We ran GFN1-xTB (tight binding) on As2In5P2Sb (No. 44) (-3% biaxial strain parallel to (001)) and found that its V/N is 27.9 Å3/atom.

We ran PET-OMAD-S (machine-learned potential) on CoWP (Pnma) and found that its V/N is 11.9 Å3/atom.